Computed values

Task: estimate the PBEsol on HSE06 geometries result for a pair made of a C-on-Si antisite defect and Mg on the Si site in 4H-SiC (4H polytype, charge -1, spin 1/2, on the quasi-cubic site of Si and the quasi-cubic site of Si, about C1 symmetry, nucleus: C with 4 C at 1.57 to 1.67 Å, part of the defect, 1.57 Å from the atom with the most spin).
Answer: A_iso(¹³C) -14.1 MHz, axial component b of the carbon-13 hyperfine tensor (A∥ = a + 2b) 1.75 MHz and Voronoi spin population of the atom 0.007 electrons

Task: estimate the PBEsol on HSE06 geometries result for a pair made of Al on the B site and C on the B site in h-BN (at the measured lattice, charge 0, spin 1/2, about C1 symmetry, nucleus: C with 3 N at 1.37 to 1.43 Å, part of the defect and with the most spin).
Answer: A_iso(¹³C) 86.3 MHz, axial component b of the carbon-13 hyperfine tensor (A∥ = a + 2b) 52.4 MHz and Voronoi spin population of the atom 0.435 electrons

Task: estimate the PBEsol on HSE06 geometries result for a pair made of a substitutional N atom and a substitutional S atom in C [Fd-3m] (charge 0, spin 1/2, about Cs symmetry, nucleus: C with 4 C at 1.54 to 1.56 Å, 2.47 Å from the atom with the most spin, mean of 2 alike) (remark: this charge is never the stable one).
Answer: A_iso(¹³C) 49.8 MHz, axial component b of the carbon-13 hyperfine tensor (A∥ = a + 2b) 0.36 MHz and Voronoi spin population of the atom 0.022 electrons

Task: estimate the HSE06 result for C on Ge's site next to N on Ge's site in diamond-cubic Ge [Fd-3m] (at the measured lattice, charge 0, spin 1/2, about C3v symmetry, nucleus: C with 3 Ge at 1.99 Å, part of the defect and with the most spin).
Answer: A_iso(¹³C) 101 MHz, axial component b of the carbon-13 hyperfine tensor (A∥ = a + 2b) 56.3 MHz, Voronoi spin population of the atom 0.659 electrons, spin-up minus spin-down s occupation in the atom's PAW sphere 0.025 electrons and p-projected spin magnetization within the atom's PAW sphere 0.325 electrons

Q: What does DD-PBE0 on HSE06 geometries give for C on O's site next to Ta on Hf's site in monoclinic HfO2 [P21/c] (charge +2, spin 1/2, on the O site with 3 Hf at a mean 2.08 Å, about C1 symmetry, nucleus: C with 1 O at 1.44 Å, 1 Ta at 2.05 Å and 1 Hf at 2.28 Å, part of the defect and with the most spin)?
A: The A_iso(¹³C) is 82.0 MHz, the axial component b of the carbon-13 hyperfine tensor (A∥ = a + 2b) is 62.0 MHz and the Voronoi spin population of the atom is 0.678 electrons.